First-principles data

When a Ga DB backed by three N atoms near the interface of SiO$_{2}$ with the polar faces of GaN (0.7 Å into the GaN from interface 1, the Ga face, (0001), of GaN against SiO2, total charge +1, reaction: Ga-H + H on an anion → bare Ga + H2) is calculated with DFT (r2SCAN) (remark: one path at one site in one model; r2SCAN's zero-point terms may not suit the hybrids; not checked against measurements), the energy of the transition state relative to the neutral dangling bond alone, H2 in the gas and a hole at the valence edge of GaN is -2.37 eV.